DFT results

| formula | symmetry | system | functional | result |
|---|---|---|---|---|
| FeIr2Pt | I-4m2 | (100) surface, 7.6 Å film | HISS | calculated VBM–CBM gap 0.00 eV |
| tetragonal PbSn4S5 | No. 79 | - | DFT-HSE06 | calculated minimum vertical band gap 0.550 eV |